Simulation summary

tetragonal Al$_4$Ca [I4/mmm], elements: metals / r²SCAN / energy cost of the most favourable interchange of two atoms of different species 2.79 eV
Ti4C3N [C2/m] / r²SCAN / compression modulus 273 GPa
Hf3Cu2Ga [Fd-3m] / r²SCAN / formation energy from the elements -0.27 eV per atom
monoclinic LaO$_4$Ta [P2$_1$/c] / HSE06 / formation energy from the elements -3.36 eV per atom